[GGA-PBEsol] rhombohedral Ta3CN2 [#155], neutral N monovacancy, 24-atom cell: density of states within about 0.4 eV of the Fermi energy = 0.412 states/eV per atom
[GGA-PBEsol] orthorhombic PdPtSn8 [#21]: density of states within about 0.4 eV of the Fermi energy = 0.374 states/eV per atom, Voigt–Reuss–Hill shear modulus = 31.03 GPa, modulus of elasticity (Hill average) = 81.27 GPa, Γ-point frequency of the computational cell's topmost phonon branch = 164.6 1/cm, energy of mixing ΔE_mix (reference states: PtSn4 and PdSn4, both in space group Ccce) = 1.816 meV per atom, isotropic Poisson ratio (VRH) = 0.310
[PBE+D3(BJ)] trigonal NbWSe2Te2 [#156], I incorporated on the Te sublattice (next to 3 Nb), 1 in 8: density of states within about 0.4 eV of the Fermi energy = 0.330 states/eV per atom
[r2SCAN+D3(BJ)] monoclinic NbW3Se2S6 [#6]: density of states within about 0.4 eV of the Fermi energy = 0.341 states/eV per atom
[DFT-LDA] Sn2SiGe3 [P3m1], neutral Ge-on-Si antisite, 24-atom cell: density of states within about 0.4 eV of the Fermi energy = 0.064 states/eV per atom
[GGA-PBE] rhombohedral ordered Hf0.5Ti0.5C [#166], Ta incorporated on the Ti sublattice, 1 in 7: density of states within about 0.4 eV of the Fermi energy = 0.164 states/eV per atom
[RPBE] TaSiC2 [P3m1]: density of states within about 0.4 eV of the Fermi energy = 0.398 states/eV per atom
[GGA-PBEsol] Ni3PdSi4 [Pm], In substituting for Si (site 4 of 4), 25% In: density of states within about 0.4 eV of the Fermi energy = 0.289 states/eV per atom